First-principles data

Within rMS-RPBEl, Ba₂Zn₃In₄Sn (P-4m2, #115) is found to have a D(E) averaged from about 0.4 eV below to about 0.4 eV above E_F of 0.383 states/eV per atom. Mg₇YZn₅ (Cm, #8) was studied in r2SCAN+rVV10, where its D(E) averaged from about 0.4 eV below to about 0.4 eV above E_F equals 0.296 states/eV per atom. Within TASK, 1T-TaS₂ (P-3m1, #164) is found to have a D(E) averaged from about 0.4 eV below to about 0.4 eV above E_F of 0.438 states/eV per atom. Within PBEsol, Sc₅ZrRu₆ (C2/m, #12) is found to have a D(E) averaged from about 0.4 eV below to about 0.4 eV above E_F of 0.810 states/eV per atom. Within PBEsol, Ag substituting for Cu in VCuGa2 (P4/mmm) (1 in 8) is found to have a D(E) averaged from about 0.4 eV below to about 0.4 eV above E_F of 0.458 states/eV per atom. Within r2SCAN+SOC, a neutral missing Sr atom (15-fold site) in Sr₄Ca₃Au₂ (C2/m, #12) (27-atom simulation cell) is found to have a D(E) averaged from about 0.4 eV below to about 0.4 eV above E_F of 0.879 states/eV per atom. A neutral Zn-on-P antisite (5-fold site) in Ca2Ir4ZnP3 (P-4m2) (30-atom cell) was studied in HSE06, where its D(E) averaged from about 0.4 eV below to about 0.4 eV above E_F equals 0.273 states/eV per atom. Within PBEsol, TaTiCo5Ru (Pmm2) is found to have a D(E) averaged from about 0.4 eV below to about 0.4 eV above E_F of 1.392 states/eV per atom and a highest Gamma-point phonon wavenumber of the calculated cell of 275.1 cm⁻¹.